Ga4ScZr (Imm2, #44) by GGA-PBEsol -> elastic Debye temperature 400.2 K